Computed values

compound & case & theory & remark & r$_{min}$(In–Ru) measured from the solute [Å] & r$_{min}$(In–Ta) measured from the solute [Å] & QTAIM charge of the In solute [e] & atomic volume of the In solute (Voronoi) [Å³] \\
\hline
In at the coincidence interface between Ru(0001) and bcc Ta(110) & most stable site, one solute atom per 0.76 nm², matched at 6:5 surface cells, rotated by 19.5°, Ta strained by 0.2% and -1.8% & r2SCAN & an idealized interface, with no sites tried inside the Ta & 2.70 & 2.81 & 0.28 & 15.5 \\